Simulation summary

amorphous indium-zinc oxide (1:1 In:Zn), O atom (bonded to 2 In and 2 Zn; 3.75 Å from the defect) at an O vacancy holding two H (charge +2; as one H on metal and a hydroxyl; the missing O was bonded to 4 In; nearest metals In at 1.9 Å, In at 2.2 Å, In at 2.3 Å, In at 2.3 Å and Zn at 3.5 Å)
functional: LAK on r2SCAN geometries
remark: such values missed their lab check; a learned potential made the glass
¹⁷O quadrupolar coupling constant C_Q: 3.39 MHz